First-principles data

Fe2BiO (I41/amd) | r2SCAN | E_f -0.3 eV per atom
BaSrPdO3 (Fddd) | r2SCAN+rVV10 | E_f -2.3 eV per atom
GeSi (R-3m) | r2SCAN | E_f 0.0 eV per atom
Zn2GeSiP4 (I-4) | HSE06 | E_f -0.3 eV per atom
MgNiMnF6 (Pmn21) | r2SCAN+U | E_f -3.0 eV per atom
CaZr2MoIn2 (P4/mmm) | PBEsol | E_f -0.3 eV per atom
Pt2AgZn (P4/mmm) | r2SCAN | E_f -0.3 eV per atom
cerium(III) vanadium(III) oxide (CeVO3) (Pnma) | r2SCAN+U | E_f -3.3 eV per atom
barium germanate (BaGeO3) (P-1) | r2SCAN | E_f -2.5 eV per atom
Hf2Os4SnGe (R-3m) | r2SCAN | E_f -0.3 eV per atom
Hf3RuOs2 (Cmcm) | r2SCAN | E_f -0.4 eV per atom
CsPaO3 (Pm-3m) | r2SCAN | E_f -3.3 eV per atom
LiMgPt6 (Fm-3m) | r2SCAN | E_f -0.5 eV per atom
PtSnS3 (R-3) | r2SCAN+rVV10 | E_f -0.3 eV per atom
PmPd4Hg (F-43m) | r2SCAN | E_f -0.7 eV per atom
Na2LaAg(BO3)2 (P2_1/c) | HSE06 | E_f -2.3 eV per atom
vanadium mononitride (VN) (P6_3mc) | r2SCAN | E_f -1.0 eV per atom [experiment: VN (face centred cubic, Fm-3m): formation enthalpy = -218 kJ/mol]
ZrRuSi2 (Cmcm) | r2SCAN | E_f -0.7 eV per atom
V2WO6 (P321) | r2SCAN+U | E_f -2.4 eV per atom
VZn5 (Cmmm) | r2SCAN | E_f 0.0 eV per atom
LiIn3GaP3TeS (Imm2) | r2SCAN+rVV10 | E_f -0.6 eV per atom
Zr2As3Se (P4mm) | r2SCAN | E_f -1.1 eV per atom
CoRuP2 (Pmn2_1) | r2SCAN | E_f -0.6 eV per atom
CsK6GaAs2 (C2/m) | r2SCAN | E_f -0.3 eV per atom
In3GeO6 (Ia-3) | r2SCAN+rVV10 | E_f -1.7 eV per atom
CaY2Te8Se2 (P-4m2) | vdW-DF3-opt2 | E_f -0.9 eV per atom
Rb2SnCl2F2 (Pnma) | r2SCAN+rVV10 | E_f -2.3 eV per atom
CsPrCdS3 (Cmcm) | r2SCAN+rVV10 | E_f -1.7 eV per atom
Sc2SeS2 (R-3m) | HSE06+D3 | E_f -2.1 eV per atom
Cu2BN (P-3m1) | r2SCAN | E_f -0.6 eV per atom
KLi2TaTe4 (I-42m) | HSE06+D3 | E_f -0.7 eV per atom
Au4Ge3 (I4_1/amd) | r2SCAN | E_f 0.1 eV per atom